Simulation summary

ωB97X-D3(BJ) gives the gas-phase ligand-exchange reaction SnHCl₃ + AlH₃ → SnH₂Cl₂ + AlH₂Cl a Sn-Cl distance (reacting bond in the first reactant) of 2.29 Å, a Sn-Cl Mayer bond order (reacting bond in the first reactant) of 1.01, a Hirshfeld charge on the Sn in the first reactant of 0.55 e, a Al-H distance (reacting bond in the second reactant) of 1.59 Å, a Al-H Mayer bond order (reacting bond in the second reactant) of 0.95 and a Hirshfeld charge on the Al in the second reactant of 0.49 e.
ωB97X-D3(BJ) gives the transition state for the gas-phase protolysis reaction SnCl₄ + CH₃SH → Sn(CH₃S)Cl₃ + HCl (singlet pathway) a Sn-Cl distance (breaking bond) of 2.71 Å, a Sn-Cl Mayer bond order (breaking bond) of 0.49, a H-S distance (breaking bond) of 1.60 Å, a H-S Mayer bond order (breaking bond) of 0.49, a Sn-S distance (forming bond) of 2.45 Å and a Sn-S Mayer bond order (forming bond) of 0.79.